Calculated properties

* Na2CdGeS4 in I-4: r2SCAN+rVV10 ρ 3.08 g/cm^3, signed distance to the hull of all other phases (positive above) 20 meV atom⁻¹, crystal binding energy relative to isolated atoms 3.42 eV/atom
* CsKC4Bi3Se in Pm, monoclinic: r2SCAN+rVV10 ρ 5.89 g/cm^3, signed distance to the hull of all other phases (positive above) 129 meV atom⁻¹, crystal binding energy relative to isolated atoms 4.56 eV/atom, DOS at EF 0.08 per eV per atom